Computed values

borophosphosilicate glass (BPSG) with 3 B and 2 P atoms per 14 Si atoms (Si28B6P4O75 cell), one NO molecule, at the diffusion bottleneck of one supercell, ring containing 5 Si, 3 B, 2 P and 10 O, centred 1.93 Å from the nearest atom of the undistorted network, closest approach N···O 2.33 Å by r2SCAN+rVV10 (remark: not checked against measurements; the glass is a bond-switching model; the search can miss sites where the gas takes an electron or reacts) -> energy barrier for permeation from the gas phase to the highest saddle point on the most favourable path through the glass 0.68 eV, migration energy Em (deepest site to the peak of the lowest-barrier path across the glass) 1.10 eV, ZPE-corrected minus uncorrected permeation barrier 0.05 eV
single nitrogen atom on a pristine suspended single-layer 1H-WS2 membrane, activated complex for permeation by rev-vdW-DF2 on r2SCAN+rVV10 geometries (remark: bonds of the sheet break open) -> M_tot (spin) 1 μB
α-quartz silica, N-As pair (N_O–As_Si), charge +1, spin 1/2, about C1 symmetry, nucleus: O with 2 Si at 1.60 to 1.63 Å, 2.76 Å from the atom with the most spin by r2SCAN on HSE06 geometries -> oxygen-17 quadrupole coupling constant (QCC) -4.91 MHz, net unpaired spin inside the atomic Voronoi polyhedron 0.014 electrons
Ca-doped tetragonal (P42/nmc) Hf0.5Zr0.5O2 with Ca on 3.12% of cation sites and compensating vacancies on 1.56% of O sites, epitaxial constraint: polar phase (001), biaxial strain -2%, orientation of lowest energy for this phase, 1 SQS, Zr16Hf15CaO63 by PBEsol (remark: not checked against measurements) -> average ion-clamped dielectric constant ε∞ 5.32